Ag3Hg2In3Te8 (P-4)
functional: r²SCAN+rVV10
relative mass loss Δm/m0 for the first Te removal step: 4.9 %

ZnGaSbTe (P3m1)
functional: r²SCAN+rVV10
relative mass loss Δm/m0 for the first Te removal step: 33.2 %